Y$_2$Co$_2$Al in Immm, (001) facet / r²SCAN / surface energy 1.12 J/m^2
C$_6$H$_3$O$_4$N$_2$Cl in C2/c / r2SCAN+rVV10 / E$_f$ -0.10 eV atom⁻¹